We ran r2SCAN+rVV10 on AsF5 (P63/mmc) and found that its hole mass (in the ab plane) is 20 m_e and its hole mass (along c) is 11 m_e.
We ran r²SCAN on rubidium silver fluoride (Rb₃AgF₇) (P4/mbm, No. 127) and found that its electrons per atom (filled shells, Rb 4p) is 6.0, its band centre from the valence band top (filled shells, Rb 4p) is -8.02 eV, its electrons per atom (filled shells, Ag 4d) is 8.6, its band centre from the valence band top (filled shells, Ag 4d) is -5.50 eV, its electrons per atom (filled shells, F 2p) is 5.6 and its band centre from the valence band top (filled shells, F 2p) is -2.68 eV.